DFT results

compound, space group, method, result
Mg7MnO8, #225, r2SCAN+U, D_calc 3.84 g/cm^3; energy relative to competing phases 15 meV atom⁻¹
Tl4GeS3, #11, vdW-DF3-opt2, D_calc 7.04 g/cm^3; energy relative to competing phases 82 meV atom⁻¹
NiCu2Sn3, #167, r2SCAN, D_calc 8.36 g/cm^3; energy relative to competing phases 12 meV atom⁻¹; atomisation energy per atom 3.74 eV per atom; electronic density of states at the Fermi level N(E_F) 0.33 per eV per atom
NaLi5Au3Sn3, #156, r2SCAN+rVV10, D_calc 7.91 g/cm^3; energy relative to competing phases 14 meV atom⁻¹; atomisation energy per atom 3.08 eV per atom; electronic density of states at the Fermi level N(E_F) 0.27 per eV per atom
LaNiZn, #12, r2SCAN, D_calc 7.14 g/cm^3; energy relative to competing phases -19 meV atom⁻¹; atomisation energy per atom 3.73 eV per atom; electronic density of states at the Fermi level N(E_F) 0.64 per eV per atom
InB3P4, #121, r2SCAN, D_calc 3.86 g/cm^3; energy relative to competing phases 324 meV atom⁻¹; atomisation energy per atom 4.45 eV per atom
Zr3Ti2NiSb3, P63/mcm, r2SCAN, D_calc 7.55 g/cm^3; atomisation energy per atom 5.02 eV per atom; electronic density of states at the Fermi level N(E_F) 0.696 per eV per atom
GaAlS3, #9, r2SCAN+rVV10, D_calc 2.99 g/cm^3; energy relative to competing phases 15 meV atom⁻¹; atomisation energy per atom 4.23 eV per atom